Calculated properties

Calculations on SrCaNBr (P63mc) with PET-MAD-S 1.6 (machine-learned potential) yield an energy of formation of -1.63 eV per atom.
With r²SCAN, we obtain for In5Ga2As7 (R3m, rhombohedral) an energy of formation of -0.39 eV per atom.
With HSE, we obtain for MgAg2SiSe4 (I-4, tetragonal) an energy of formation of -0.65 eV per atom.
With r2SCAN+rVV10, we obtain for LaRhAsO (P4/nmm, tetragonal) an energy of formation of -2.19 eV per atom.